DFT results

We ran DFT-PBEsol on randomly located oxygen interstitial defects (O_i) in niobium trialuminide (I4/mmm) (D0_22 phase, defect concentration 12.0 per 100 lattice sites) and found that its shortest O–O distance is 2.45 Å, its d_min(O–Nb) is 2.10 Å, its d_min(O–Al) is 1.79 Å, its shortest Nb–Nb distance is 3.53 Å, its d_min(Nb–Al) is 2.61 Å and its shortest Al–Al distance is 2.56 Å. When Ir substituting for Zr (IrZr) in monoclinic zirconium dioxide (P21/c) (most favourable atomic arrangement for each defect charge) is calculated with DFT-r2SCAN (remark: the supercell may bias an open shell's anisotropy; not checked against measurements), the minimum principal component of the elastic dipole tensor for q = 0 (positive = expansive) is -9.0 eV, the intermediate principal elastic dipole component, charge 0 (sign convention: positive = expansive) is -1.0 eV and the largest eigenvalue of the defect force-dipole tensor at charge 0 (positive when the defect expands the lattice) is 1.5 eV. When the reaction AlHI(g) + e⁻ → AlI⁻(g) + H(g) is calculated with ωB97M-V//ωB97X-D3(BJ) (remark: not checked against measurements), the thermodynamic energy threshold E_thr at 0 K is 1.07 eV. When the gas-phase reaction SiCl3(NHEt) → SiCl3 + NHEt is calculated with ωB97M-V//PBE0-D3(BJ) (remark: not checked against measurements), the bond dissociation enthalpy at 298 K is 439.3 kJ mol⁻¹, the ΔG_rxn at 298 K and 1 bar is 387 kJ mol⁻¹, the ΔG_rxn at 500 K and 1 bar is 349 kJ mol⁻¹ and the ΔG_rxn at 700 K and 1 bar is 312 kJ mol⁻¹.